Calculated properties

Calculations on Ru2 supported on Si(100)-2×1 saturated with NH$_{2}$ and H (one of each per dimer, all NH$_{2}$ on the same side of the row) (energetically lowest form found, including reactive binding to the surface) with rev-vdW-DF2 (remark: the same calculation in r2SCAN+rVV10 missed its lab check; an atom lies within the surface; it reacts with the surface, and a lower structure may well be missing) yield an E$_{form}$ per atom (vs. bulk metal) of 1.63 eV and an average binding energy per atom of the supported cluster, free-atom reference (positive = bound) of 5.53 eV. Calculations on Co_4/TiN(111)-Ti (clean surface, Ti-terminated) (lowest total energy among the structures sampled, no cluster-surface reaction) with PBEsol (remark: the same calculation in r2SCAN+rVV10 missed its lab check; the slab's magnetism may be an artefact) yield an E$_{form}$ per atom (vs. bulk metal) of 0.47 eV, an average binding energy per atom of the supported cluster, free-atom reference (positive = bound) of 5.35 eV and a ΔE of fission into supported clusters of size 2 and 2 of 0.40 eV. Calculations on 4-atom Ta cluster on a free-standing MoS$_{2}$ monolayer with 1/16 of the top-layer S atoms removed (lowest total energy among the structures sampled, no cluster-surface reaction) with PBEsol (remark: the same calculation in r2SCAN+rVV10 missed its lab check; rests on an intact structure that is metastable against reacting with the surface; the flat form isn't level) yield an E$_{form}$ per atom (vs. bulk metal) of 2.23 eV and an average binding energy per atom of the supported cluster, free-atom reference (positive = bound) of 6.71 eV. Calculations on Al_2 cluster on the clean m-HfO$_{2}$($\bar{1}$11) surface (lowest total energy among the structures sampled, no cluster-surface reaction) with rev-vdW-DF2 (remark: the same calculation in r2SCAN+rVV10 missed its lab check) yield an E$_{form}$ per atom (vs. bulk metal) of 1.12 eV and an average binding energy per atom of the supported cluster, free-atom reference (positive = bound) of 2.23 eV. With rev-vdW-DF2, we obtain for a 3-atom Cu cluster on bare Ge(100), with buckled dimers (p(2×2)) (lowest form found, unreacted with the surface) (remark: the same calculation in r2SCAN+rVV10 missed its lab check; may include a change of the surface itself; an atom lies within the surface) an E$_{form}$ per atom (vs. bulk metal) of 0.60 eV and an average binding energy per atom of the supported cluster, free-atom reference (positive = bound) of 3.00 eV. Calculations on a 2-atom Cu cluster on Si0.5Ge0.5(100)-(2×1), with one H on each dimer atom (lowest form found, unreacted with the surface) with rev-vdW-DF2 (remark: the same calculation in r2SCAN+rVV10 missed its lab check; rests on an intact structure that is metastable against reacting with the surface) yield an E$_{form}$ per atom (vs. bulk metal) of 1.41 eV and an average binding energy per atom of the supported cluster, free-atom reference (positive = bound) of 2.18 eV. With r2SCAN+rVV10, we obtain for Rh_3 adsorbed on F-covered α-cristobalite SiO$_{2}$(101) (4.9 F/nm²) (lowest total energy among the structures sampled, no cluster-surface reaction) (remark: this method missed its lab check; rests on an intact structure that is metastable against reacting with the surface; the flat form isn't level) an E$_{form}$ per atom (vs. bulk metal) of 3.59 eV and an average binding energy per atom of the supported cluster, free-atom reference (positive = bound) of 2.20 eV.